Calculated properties

Compound	Space group	System	Method	Remark	Calculated direct gap Eg,dir [eV]
ThRhAs	F-43m	on the lattice of ThRhSb	revM06	-	2.104
In₄AlAs₅	Cm	-1.5% biaxial strain in the (100) plane	DFT-PBEsol	doubtful: the gap is so narrow that the bands may be crossed or inverted	0.045
SnGeO₄	Cmmm	-2.4% biaxial strain in the (100) plane	evGW0@PBEsol	-	3.695
Cs3NaTe4	Immm	-	vdW-DF-cx	-	0.694